Computed values

| crystal | case | theory | remark | result |
|---|---|---|---|---|
| non-crystalline Al2O3 with 7.2 surface OH groups per square nanometer | reaction WOCl4 → WOCl3* + Cl* at a full inhibitor layer of aniline (bound by aniline + OH* → C6H6N* + H2O; 4.5 per nm²), less one molecule per cell,, 1.11 nm² supercell, gas pressure 10 Pa | transition-state theory on rev-vdW-DF2//r²SCAN+rVV10 | not checked against measurements; from a constrained structure, not a true saddle; one patch of a glass that a learned potential made; the slab has a lower form; with estimated vibrations | log10 k_fwd (k_fwd in s⁻¹, adsorbed reactant) at 400 °C -4.3 |
| methylated amorphous SiO2 (a model of SiOCH), with 2.8 Si-CH3 and 1.4 OH per nm², carrying the product of O-H* + CoCp2 → O-Co(C5H5)* + CpH | reaction Co(C5H5)* + H2 → CoH(C5H5)* + H* (with that H on an atom that held the fragment), 1.45 nm² supercell, gas pressure 10 Pa | transition-state theory on r²SCAN+rVV10 | not checked against measurements; a spin crossing wasn't calculated; one patch of a glass that a learned potential made; the precursor's own reaction is doubtful; the slab may have a lower form; with estimated vibrations | base-10 logarithm of the Arrhenius A factor for reaction from the adsorbed precursor state in s⁻¹ at 250 °C 13.1; log10 k_fwd (k_fwd in s⁻¹, adsorbed reactant) at 250 °C 5.4 |